Simulation summary

rutile-type MnF₂ by r2SCAN with spin-orbit coupling in second variation -> r2SCAN m_orb at the site with the largest local moment 0.000 Bohr magnetons